Simulation summary

non-crystalline Ga-Zn oxide of metal composition Ga:Zn = 2:1, 14 non-hydroxyl O atoms (those within 4 Å of the defect) at interstitial H (charge +1; as a hydroxyl; nearest metals Ga at 2.3 Å, Zn at 2.6 Å, Zn at 2.6 Å, Ga at 3.1 Å and Zn at 3.1 Å)
functional: r2SCAN
remark: not checked against measurements; a learned potential made the glass; without the cell's charged background, about 0.2 eV higher per unit of positive charge
mean initial-state O 1s binding-energy shift (relative to the same atoms without the defect): 0.06 eV

amorphous SiO2 with an amorphous Al2O3 overlayer, O atom (bonded to 3 Si at 1.76 to 1.78 Å; 4.3 Å from the defect's centre; 3.0 Å into the amorphous SiO2 from the interface) at an O vacancy (charge +2; 4.8 Å into the amorphous SiO2 from the interface) in a stack
functional: r2SCAN ΔSCF on HSE06 geometries
remark: atoms' shifts narrowly missed their lab check; one small model of the interface; atoms move off their sites; includes this model's interface dipole
core-level O 1s binding-energy shift (relative to the mean line inside the amorphous Al2O3 without the defect): 3.40 eV

rearranged F,NH-containing a-Si3N4 surface after adsorption of 0.9 HF molecules per nm², 1.16 nm² supercell
functional: r2SCAN+rVV10
remark: a rebuilt layer, which a real surface needn't reach; one patch of a glass that a learned potential made
mean Bader charge (added H bonded to 1 N): 0.41 e
mean H-N bond length (added H bonded to 1 N): 1.014 Å

H/Ge(111) at a coverage of one H on every top-layer Ge atom, etch step (*Ge)SiCl3 + HF(g) → *GeH + SiCl3F(g) (HF breaking the last Si-Ge back bond), cell area 1.25 nm²
functional: RPBE//r2SCAN+rVV10
remark: r2SCAN+rVV10 missed its lab check on barriers
activation barrier (from the adsorbed state): 1.82 eV
transition-state energy (relative to the separated reactants): 1.82 eV
reverse barrier (from the adsorbed products): 2.93 eV

HF attack on an In(OH)2(H2O)-AsH2 cluster representing InAs with In–As bond rupture in aqueous medium, 1 further explicit water, [etchant] = 1 M, path with the metal binding the incoming group first
functional: r2SCAN-D4/SMD//B3LYP-D4
remark: this method missed its lab check; includes the metal's uptake of water; the metal may hold too few waters
Gibbs energy of the reactant complex relative to the separated reactants (25 °C): -23.1 kJ/mol
Gibbs energy of the first transition state relative to the separated reactants (In-F forms and H transfer, 25 °C): 3.1 kJ/mol
Gibbs energy of the first intermediate relative to the separated reactants (with the bond whole and a new group other than water on the metal, 25 °C): -39.1 kJ/mol
Gibbs energy of the second transition state relative to the separated reactants (3 H transfers, 25 °C): 54.1 kJ/mol
Gibbs energy of the second intermediate relative to the separated reactants (with the bond whole and a new group other than water on the metal, 25 °C): 17.3 kJ/mol
Gibbs energy of the third transition state relative to the separated reactants (In-As breaks, 25 °C): 23.1 kJ/mol

interstitial O in amorphous InGaZnO4 (cooled at 270 K/ps), mean over sites
functional: r2SCAN + transition-state theory
remark: a learned potential made the glass; not checked against measurements; it may sooner change its charge at some sites; a lower hop is often missed
log10 of the lowest-barrier hop's rate per second (charge -2, the spare oxide ion moves on, at 100 °C): 2.7
log10 of the lowest-barrier hop's rate per second (charge -2, the spare oxide ion moves on, at 250 °C): 5.6
log10 of the lowest-barrier hop's rate per second (charge -2, the spare oxide ion moves on, at 400 °C): 7.2

amorphous SrTiO3, reaction Sr-O + NH3 → Sr-NH2 + H-O of one molecule with one Sr-O bond, at one 2.41 Å bond picked for a low transition state, with the attacked Sr bonded to 7 O, and the leaving O to 2 Ti and 1 Sr at angles of 106° and 159° to the bond
functional: r2SCAN+rVV10
remark: not checked against measurements; a learned potential made the glass; other bonds change too; the search is unsure in glasses with a metal
energy of the molecule beside the bond before it reacts (relative to the free gas and the empty glass): -0.37 eV

glassy SiO_x at x = 1.5 (Si44O66 structural model), one HF molecule, at one cell's bottleneck, in a ring of 7 Si and 7 O atoms, centred 2.33 Å from the nearest atom of the undisturbed glass, closest contact H to O 1.53 Å, at the transition state
functional: r2SCAN+rVV10
remark: the glass is a bond-switching model
Bader charge of the molecule: -0.06 e
bond length in the molecule: 0.955 Å
largest displacement of an atom of the glass: 0.26 Å
strain energy of the glass: 0.25 eV

gaseous TaOBr, name: bromooxotantalum
functional: G0W0@ωB97X-D3(BJ)//ωB97X-D3(BJ)
remark: not checked against measurements; a ground state's spin is unsure
binding energy of occupied level 7 (counted from the highest, with levels of like energy grouped): 12.6 eV
binding energy of occupied level 8 (counted from the highest, with levels of like energy grouped): 13.0 eV
binding energy of occupied level 9 (counted from the highest, with levels of like energy grouped): 23.8 eV
binding energy of occupied level 10 (counted from the highest, with levels of like energy grouped): 27.6 eV

one H2 molecule on suspended monolayer 1H-MoS2 with a vacancy of one Mo atom and all six S atoms bonded to it, fragments chemisorbed after dissociation
functional: r2SCAN+rVV10
remark: one such state, which may not be the lowest
net spin moment: 4 μB

hexagonal Ti2AlC (P6_3/mmc), Ca diffusion via vacancies, occupying the Al lattice site, associated with a missing Al atom
functional: RPBE on r2SCAN geometries
remark: the same calculation in r2SCAN missed its lab check; a structure wasn't relaxed in its final electronic state
activation energy of diffusion at a fixed vacancy concentration: 0.77 eV

theta-Al2O3, Hf-vacancy pair (Hf_Al–V_Al), charge +1, spin 3/2, on the Al site with 4 O at a mean 1.77 Å and the Al site with 4 O at a mean 1.77 Å, about Cs symmetry, nucleus: Al with 6 O at 1.81 to 2.01 Å, 3.51 Å from the atom with the most spin
functional: DD-PBE0 on HSE06 geometries
remark: the ground state is unsure; the isotropic part lacks core polarization
isotropic ²⁷Al hyperfine coupling a: -7.65 MHz
axial ²⁷Al hyperfine coupling b (A∥ = a + 2b): 0.51 MHz

non-crystalline In-Zn oxide of metal composition In:Zn = 1:5, O atom (bonded to 1 In and 3 Zn; to 2 In and 2 Zn without the defect; 3.94 Å from the defect) at interstitial H (charge -1; as H on metal; nearest metals Zn at 1.7 Å, In at 1.9 Å, In at 2.8 Å, Zn at 2.8 Å and Zn at 2.9 Å)
functional: r2SCAN
remark: such values missed their lab check; a learned potential made the glass; usually not the lowest form at this charge
quadrupole coupling C_Q of ¹⁷O: -1.24 MHz
field-gradient asymmetry η: 0.71

TaN (P-6m2), free-standing 1.3 nm thick (0001) film, 9 atomic layers, both faces Ta-terminated, with 6.7 H atoms/nm² adsorbed in an ordered layer on the top face, 300 K, current along [11-20]
functional: RPBE on rescaled r2SCAN geometries
remark: not checked against measurements; a slightly lower magnetic state may exist
ballistic conductance per width: 4.96 G₀/nm
ballistic conductance per cross-sectional area: 0.294 ×10¹⁵ S/m²
ratio to the bulk's ballistic conductance per area: 7.10
ratio to the bulk's conductivity (at the same constant relaxation time): 5.83

cubic BAs (F-43m), Bi on the B site
functional: r2SCAN with HSE06 band edges
remark: unreliable, as a larger cell changes the relaxation energy greatly
relaxation energy (hole capture at charge 0): 0.26 eV
mean phonon energy (hole capture at charge 0): 30 meV

Si–O bond cleavage in the low-k organosilicate cluster model Si(CH3)2(OH)–OSi(OH)3 by two HF molecules in aqueous solution, associative reaction path, 1 M etchant as a preformed complex, 3 added explicit waters
functional: r2SCAN-D4/SMD//B3LYP-D4
remark: this method missed its lab check
Gibbs energy barrier at 25 °C (largest rise from the reactants or any minimum reached first): 63.6 kJ/mol
log10 of the Eyring rate per bond in s⁻¹ (25 °C, 1 mol/L of preassociated etchant): 1.6